Simulation summary

crystal; theory; remark; electron barrier [eV]; hole barrier [eV]; expt.
Tl on an InAs(100) substrate; r2SCAN with HSE06 band edges; "this method failed a lab check: a barrier's change between two contacts on one III–V crystal; this method failed a lab check: a barrier's change between two nitrides or other such compounds on Si or Ge"; -0.182; 0.431; -
C15 YPt2(100)/orthorhombic Ca2Sn(001) interface; r2SCAN+rVV10 with HSE06 band edges; this method failed a lab check: a barrier's change between two metals on one substrate; 0.519; -0.139; -
fcc Al(111)/monoclinic B4C(010) interface, lattice match 2; r2SCAN+rVV10 with HSE06 band edges; this method failed a lab check: a barrier's change between two metals on one substrate; 1.98; 1.81; -
tetragonal Fe2B(101)/orthorhombic MgSiN2(100) interface; r2SCAN+rVV10 with HSE06 band edges; this method failed a lab check: a barrier's change between two metals on one substrate; 2.98; 2.61; -
Fm-3m Pt(100) on Ia-3 In2O3(100); r2SCAN+rVV10 with HSE06 band edges; this method failed a lab check: a barrier's change between two metals on one substrate; 0.103; 2.50; -
rhombohedral Bi4Se3(0001)/hexagonal CdSe(10-10) interface; r2SCAN+rVV10 with HSE06 band edges; this method failed a lab check: a barrier's change between two metals on one substrate; 0.265; 1.19; -
Pm-3m YMg(100) on Pca21 ZrO2(110); r2SCAN+rVV10 with HSE06 band edges; this method failed a lab check: a barrier's change between two metals on one substrate; 0.910; 4.59; -
Fm-3m Cu(111) on P63mc CdSe(0001)A, fit 2; r2SCAN+rVV10 with HSE06 band edges; this method failed a lab check: a barrier's change between two metals on one substrate; 0.0800; 1.38; Cu on CdSe: Schottky barrier for electrons = 0.33 eV (300 K, n-type)
bcc V(100)/rock-salt MgO(100) interface, lattice match 2; r2SCAN+rVV10 with HSE06 band edges; this method failed a lab check: a barrier's change between two metals on one substrate; 2.04; 4.65; -
Be on an InP(100) substrate; r2SCAN with HSE06 band edges; "this method failed a lab check: a barrier's change between two contacts on one III–V crystal; this method failed a lab check: a barrier's change between two nitrides or other such compounds on Si or Ge"; 0.0789; 1.26; -
Cmc21 WP2(010) on I-42m Cu2CdSiTe4(001); r2SCAN+rVV10 with HSE06 band edges; this method failed a lab check: a barrier's change between two metals on one substrate; 0.621; 0.518; -
I4/mmm Y2BiO2(001) on P-4m2 InGaP2(100) [zincblende (110)], fit 2; r2SCAN+rVV10 with HSE06 band edges; this method failed a lab check: a barrier's change between two metals on one substrate; 1.38; 0.398; -
Fm-3m NbN(100) on P-421m BaS3(001); r2SCAN+rVV10 with HSE06 band edges; this method failed a lab check: a barrier's change between two metals on one substrate; 0.895; 1.56; -
hexagonal SrAg5(0001)/hexagonal WS2(0001) interface; r2SCAN+rVV10 with HSE06 band edges; this method failed a lab check: a barrier's change between two metals on one substrate; 0.361; 1.14; -
Pm-3m NiAl(110) on I-42d AgAlTe2(110), fit 2; r2SCAN+rVV10 with HSE06 band edges; this method failed a lab check: a barrier's change between two metals on one substrate; 0.912; 1.05; -
C2/m Ni3Sn4(100) on P-31m CaSb2O6(10-12); r2SCAN+rVV10 with HSE06 band edges; this method failed a lab check: a barrier's change between two metals on one substrate; 0.628; 4.18; -